Simulation summary

1. Ca₃PtAl₃Si₂ in P6̄2m, no. 189: r2SCAN states at the Fermi level 0.34 per eV per atom
2. Ba2Au4ZnIn3 in P-4m2: r2SCAN interband ε2 (3 eV) 5.9, interband ε2 (5 eV) 6.2
3. BiGaSeO₆ in P3̄1c, no. 163: r2SCAN quadrupole coupling size (O) 8.77 MHz, highest NQR line (O) 2.46 MHz
4. ScFeGe in P4/nmm, no. 129: r2SCAN log moment slope with log volume 0.58, hydrostatic bulk modulus 107 GPa
5. CaLa2YRu in P4/mmm: r2SCAN field gradient Vzz (Ca) 0.18 ×10²¹ V/m², field gradient's asymmetry (Ca) 0.00, quadrupole coupling size (Ca) 0.175 MHz, highest NQR line (Ca) 0.038 MHz, field gradient Vzz (La) -3.50 ×10²¹ V/m², field gradient's asymmetry (La) 0.75
6. Au3GeSb in C2/m, 121Sb Mössbauer spectrum: r2SCAN isomer shift against InSb (Sb) -1.71 mm/s, quadrupole coupling (Sb) -3.89 mm/s, field gradient Vzz (Sb) 8.88 ×10²¹ V/m², field gradient's asymmetry (Sb) 0.90
7. zeta-V₂O₅ in C2/m, no. 12: HSE06 theoretical band gap 2.9 eV; vs measured: V2O5 (Pmmn): band gap = 2.3 eV
8. Sc₆Ag₂Al in Immm, no. 71: r2SCAN volume 22 Å³/atom